Calculated properties

Within PBE+D3(BJ), MoNbSe$_2$S$_2$ [P3m1] (superlattice with a 2 + 2 repeat) is found to have a calculated E$_{gap}$ of 0.00 eV.
Within PBE+D3(BJ), Ta$_2$ZrHfS$_8$ [P2/m] is found to have a mean nearest-neighbour (NN) distance of tantalum for a coordination number of 6 of 2.475 Å.
SnGe$_3$S$_2$Se$_2$ [Pm] was studied in HSE06, where its calculated E$_{gap}$ equals 1.30 eV.
Within PBEsol, CdHgO2 [P4/mmm] (3 + 3 superlattice) is found to have a calculated E$_{gap}$ of 0.00 eV.
Within PBE+D3(BJ), a free-standing 2D crystal of TaS$_2$ (bilayer, 180° twist, S above a hollow site) is found to have a work function of 5.93 eV.
Within PBEsol, a free-standing 2D crystal of InSe (bilayer, one layer rotated by 180°, Se directly above In) is found to have an electron affinity (EA) of 4.46 eV.
HfSSe [P3m1] was studied in PET-MAD-S 1.6+D3(BJ) (machine-learned potential), where its stiffness matrix element C44 equals 7.86 GPa.
A free-standing 2D crystal of In$_2$SeS (bilayer, 180° twist, Se above a hollow site) was studied in LDA (remark: doubtful), where its electron affinity (EA) equals 5.26 eV.
Mo$_2$CrVN$_4$ [P$\bar{3}$m1] (superlattice with a 1 + 1 repeat) was studied in MACE-MPA-0 (machine-learned potential), where its stiffness matrix element C44 equals 174.4 GPa, its isotropic Poisson ratio (VRH) equals 0.302, its longitudinal sound velocity v$_l$ (polycrystalline) equals 8.913 km s⁻¹, its transverse sound velocity v$_t$ of the polycrystalline aggregate equals 4.744 km s⁻¹ and its Debye characteristic temperature from elastic data equals 748.7 K.
Within MACE-MPA-0 (machine-learned potential), VTiNb$_2$Si$_4$ [Pmm2] (remark: doubtful: it relaxed to a cell whose proportions differ from the given one's by over 8%) is found to have an E$_{form}$ of -0.36 eV atom⁻¹.
A free-standing 2D crystal of BN (parallel bilayer, N-on-N stacking) was studied in PBE+D2, where its electron affinity (EA) equals 1.67 eV.
A free-standing 2D crystal of TaSe$_2$ was studied in SCAN, where its work function equals 5.52 eV.
Within r2SCAN+SOC, Ti2TaNbMo4 [P2/m] (1 + 1 superlattice) is found to have a density of states N(E) averaged over approximately E$_F$ ± 0.4 eV of 0.995 states/eV per atom.
Within PET-MAD-S 1.6 (machine-learned potential), AgLiF$_2$ [P6$_3$/mmc] is found to have a mean atomic volume of 11.0 Å^3/atom.
FeMo [P4/mmm] (3 + 3 superlattice) was studied in PBE, where its density of states N(E) averaged over approximately E$_F$ ± 0.4 eV equals 0.818 states/eV per atom, its electron spin polarization in an energy window around E$_F$ equals -7.05 %, its largest local magnetic moment (spin contribution) equals 2.566 Bohr magnetons, its Drude ħω_p (rms average over x, y and z) equals 4.999 eV, its Drude plasma frequency for light polarized in the basal plane equals 5.012 eV and its free-carrier plasma energy in the c direction equals 4.974 eV.
A free-standing 2D crystal of NbS$_2$ was studied in rev-vdW-DF2, where its a-axis lattice constant equals 3.325 Å, its mean nearest-neighbour distance equals 2.477 Å and its thickness between the outermost atoms equals 3.132 Å.
Within revPBE, SnSb [P6/mmm] (superlattice with a 1 + 1 repeat) is found to have a density of states N(E) averaged over approximately E$_F$ ± 0.4 eV of 0.567 states/eV per atom.
Within r2SCAN+D3(BJ), a free-standing 2D crystal of InTe (bilayer, 180° twist, Te above a hollow site) is found to have an ionisation energy of 5.26 eV.
Within PBEsol, MnFePtNi [R3m] (remark: not the ground state) is found to have an electron spin polarization in an energy window around E$_F$ of -8.45 % and a largest local magnetic moment (spin contribution) of 3.086 Bohr magnetons.
HgTlPt$_2$Mg$_2$Si$_2$ [P3m1] (superlattice with a 2 + 2 repeat) was studied in PET-OMAD-S (machine-learned potential), where its mean atomic volume equals 19.6 Å^3/atom.
A free-standing 2D crystal of Bi$_2$SSe$_2$ was studied in PBE+D3(BJ), where its ionisation energy equals 5.97 eV.
stannite Cu2MnSnS4 [I-42m] was studied in PET-OMat-S (machine-learned potential), where its E$_{form}$ equals -0.43 eV atom⁻¹.
Within PBEsol, rhombohedral perovskite AlLaO$_3$ is found to have an effective mass of electrons of 0.79 m_e.
RuAlBi$_2$O$_6$ [R3] (superlattice with a 1 + 1 repeat) was studied in HSE06, where its largest local magnetic moment (spin contribution) equals 0.772 Bohr magnetons.